DFT results

r2SCAN predicts that diffusion of interstitial beryllium in IrO$_2$ [P4$_2$/mnm, tetragonal] has a Bader charge of Be (in the lowest state) of 1.75 e, a magnetic moment of Be (in the lowest state) of 0 μB, a relaxation volume (in the lowest state) of 7.0 Å³ and a shortest Be-O distance (in the lowest state) of 1.64 Å.
r2SCAN gives a beryllium dopant on an aluminum site (Be$_{\mathrm{Al}}$) in Ti$_2$AlC [P6$_3$/mmc, hexagonal] a Bader charge of Be of -0.57 e, a magnetic moment of Be of 0 μB, a relaxation volume of -3.0 Å³, a shortest Be-Ti distance of 2.86 Å and a shortest Be-Al distance of 3.00 Å.
r2SCAN gives beryllium diffusion via vacancies in TiC [Fm$\bar{3}$m, cubic] (on the Ti sublattice, in a pair with one Ti vacancy) a Bader charge of Be (in the lowest state) of 1.66 e, a magnetic moment of Be (in the lowest state) of 0 μB, a relaxation volume (in the lowest state) of -2.8 Å³ and a shortest Be-C distance (in the lowest state) of 1.85 Å.
r2SCAN predicts that Be on Al's site next to a vacancy of As in zinc-blende AlAs [F-43m] (charge +2, atom: Be with 3 As at 2.21 Å, part of the defect) has a Bader charge of Be (ground state) of 1.54 e.
r2SCAN predicts that the beryllium–vacancy complex (Be$_{\mathrm{Ga}}$–V$_{\mathrm{As}}$) in CuAu-I ordered In$_{0.5}$Ga$_{0.5}$As [P$\bar{4}$m2, tetragonal] (In and Ga in alternate (001) planes (the real alloy is mostly random), charge 0, atom: Be with 3 As at 2.21 to 2.23 Å, part of the defect) (remark: the vacancy's electrons may be shared out unevenly) has a Bader charge of Be (ground state) of 1.55 e.
r2SCAN predicts that Be migration by the vacancy mechanism in W [Pm-3n] (on W's site, paired with a vacancy of W) has a Bader charge of Be (in the lowest state) of 0.92 e, a magnetic moment of Be (in the lowest state) of 0 μB, a relaxation volume (in the lowest state) of -12.6 Å³ and a shortest Be-W distance (in the lowest state) of 2.69 Å.
r2SCAN predicts that beryllium diffusion via vacancies in TiN [Fm$\bar{3}$m, cubic] (on the Ti sublattice, in a pair with one Ti vacancy) has a Bader charge of Be (in the lowest state) of 1.74 e, a magnetic moment of Be (in the lowest state) of 0 μB, a relaxation volume (in the lowest state) of -5.7 Å³ and a shortest Be-N distance (in the lowest state) of 1.72 Å.